Calculations on Ag₂PdPbO₄ (I-4m2) with r²SCAN yield a density of states within about 0.2 eV of the Fermi level of 0.408 states/eV per atom.

With GGA-PBEsol, we obtain for Hf2Mo2CN (Cmmm) (+1% biaxial strain in the (010) plane) a density of states within about 0.2 eV of the Fermi level of 0.622 states/eV per atom, an energy relative to the unstrained cell of 4.020 meV/atom and a mean in-plane stress, positive in tension of 4.589 GPa.

Calculations on Si₃CGe₂ (Imm2) with GGA-PBEsol yield a density of states within about 0.2 eV of the Fermi level of 0.086 states/eV per atom.

With GGA-PBE, we obtain for Ba₂Hg₃As₂O₂ (I4/mmm) (remark: doubtful) a density of states within about 0.2 eV of the Fermi level of 0.104 states/eV per atom.

Calculations on a sheet of HfTaSSe3 (+1.6% biaxial strain in its plane) with AM05 yield a density of states within about 0.2 eV of the Fermi level of 0.354 states/eV per atom.

Calculations on L12 Fe₃Pd (3 GPa, relaxed from P4/mmm) with LAK yield a density of states within about 0.2 eV of the Fermi level of 0.872 states/eV per atom, a mean Fermi velocity of 3.134 10⁵ m/s, a spin polarisation near the Fermi level of -72.84 % and a largest spin moment on one atom of 3.060 μB.

With GGA-PBEsol, we obtain for Ga₂SbCl (R-3m) a density of states within about 0.2 eV of the Fermi level of 0.464 states/eV per atom and a mean Fermi velocity of 5.564 10⁵ m/s.

With r²SCAN, we obtain for Li2RhIn (F-43m) a density of states within about 0.2 eV of the Fermi level of 0.343 states/eV per atom and a mean Fermi velocity of 7.906 10⁵ m/s.

Calculations on PdAu2InSn (P3m1) (on the lattice of CoAu2InSn) with LDA (VWN) yield a density of states within about 0.2 eV of the Fermi level of 0.334 states/eV per atom.

Calculations on InSn (Cmme) (external pressure of 1.5 GPa) with rev-vdW-DF2 yield a density of states within about 0.2 eV of the Fermi level of 0.477 states/eV per atom and a mean Fermi velocity of 10.49 10⁵ m/s.

Calculations on a sheet of VSn2S6 with r²SCAN yield a density of states within about 0.2 eV of the Fermi level of 0.103 states/eV per atom, a spin polarisation near the Fermi level of 97.53 % and a largest spin moment on one atom of 1.095 μB.

With WC, we obtain for cubic Laves phase LaIr₂ (-4.5% isotropic strain within the (001) plane) a density of states within about 0.2 eV of the Fermi level of 0.618 states/eV per atom.